DFT results

[r²SCAN] ternary skutterudite Co2Ge3Te3: shear modulus = 69.1 GPa, Young's modulus = 166 GPa, Poisson ratio = 0.20, density = 7.20 g/cm³, hydrostatic bulk modulus = 91.8 GPa, universal anisotropy index = 0.12
[r2SCAN+rVV10] CsCl-type europium selenide: shear modulus = 21.4 GPa, Young's modulus = 56.7 GPa, Poisson ratio = 0.32, density = 7.53 g/cm³, hydrostatic bulk modulus = 53.9 GPa, universal anisotropy index = 7.6; vs lab value: EuSe (cubic, Fm-3m): bulk modulus 52 GPa; EuSe (phase not stated): density 6.45 g/cm³ (298 K, cubic crystals)